orthorhombic EuH2 (europium hydride) [Pnma, No. 62], (010) slab, 3.6-Å-thick slab by r2SCAN meta-GGA -> magnetic moment per atom 2.33 μB/atom
intermetallic V2MnPd8, (100)-oriented film, roughly 13 angstroms thick, using the ordered phase's crystallographic axes by HSE12s -> magnetic moment per atom 0.88 μB/atom
orthorhombic intermetallic Rh2Ni3 [Immm, No. 71] by r²SCAN+rVV10 -> magnetic moment per atom 0.90 μB/atom
monoclinic Fe2Hf3Si4 (iron hafnium silicide) [C2/m, No. 12], (010) slab, 3.9-Å-thick slab by r2SCAN meta-GGA -> magnetic moment per atom 0.43 μB/atom